First-principles data

Q: What does r2SCAN+rVV10 give for YIn2Ga9N12 (P1) (-1.5% biaxial strain in the (010) plane)?
A: The calculated energy band gap is 1.56 eV.